Computed values

compound	symmetry	case	method	remark	workfunction [eV]
AlCoY2	P4/mmm	(110) surface plane, 9.6 Å film	HSE06 hybrid DFT	doubtful	3.6
NiNbGe	Pnma	(100) surface plane, 12.5 Å film	optB86b-vdW	-	4.9
Sn2Ca4N	I41/amd	(001) surface plane, 21.5 Å film	HSEsol	-	3.8
NiCo8Fe2Mn	Cmm2	(010) surface plane, 15.7 Å film	HSE06 hybrid DFT	doubtful	4.1
CrB-type ScSi	-	(100) surface plane, 4.0 Å film	r2SCAN meta-GGA	-	4.1
CeTeCl	-	(001) thin film, about 8 Å thick, with S for the outermost Te	r2SCAN meta-GGA	-	5.2
Y2Au	Pnma	(001) surface, 13.3 Å film	r2SCAN meta-GGA	-	2.8
Zn2Cu4Ca	I4/mmm	(101) surface plane, 7.8 Å film	SOGGA	-	4.4